DFT results

r2SCAN gives Sc2W4Ge3C3 (C2/c) a ρλ along the worst axis of 30.0 ×10⁻¹⁶ Ω m².
r2SCAN+rVV10 predicts that La7BiBr12 (R-3m) has a wavelength of the dip in R(λ) of 610 nm and a reflectance R(λ_dip) of 13 %.
r2SCAN predicts that Ba3ZnSi3 (Imm2) has a G-modulus of 25.2 GPa, a Young's modulus of elasticity of 62.0 GPa, a Poisson's ratio of 0.23, a ρ of 4.49 g/cm³, a hydrostatic bulk modulus of 37.9 GPa and a universal anisotropy factor AU of 0.57.
r2SCAN+rVV10 gives C2H9N4O4P (Cc) a bulk elastic modulus of 18 GPa.